First-principles data

According to r2SCAN+rVV10, a polar Pca2_1 Hf₀.₅Zr₀.₅O₂(001) slab between the (110) faces of two molybdenum electrodes shorted together (8 cation planes thick, ordered alloy, bcc Mo strained to fit the film, abrupt single-domain model, polarization counted from cubic fluorite, with Ti in place of all the outermost cations at its top interface) (remark: not checked against measurements; such voltages were far off in lab checks, mostly with the wrong sign) has a built-in voltage Vbi (top minus bottom electron barrier, D = 0) of 0.04 V. At the r2SCAN+rVV10 level, a polar Pca2_1 HfO₂(001) slab between the (110) faces of two tungsten electrodes shorted together (8 cation planes thick, bcc W strained to fit the film, abrupt single-domain model, polarization counted from cubic fluorite, with 1/2 O removed for each outermost cation at its top interface) (remark: not checked against measurements; such voltages were far off in lab checks, mostly with the wrong sign) shows a built-in voltage Vbi (top minus bottom electron barrier, D = 0) of -0.39 V.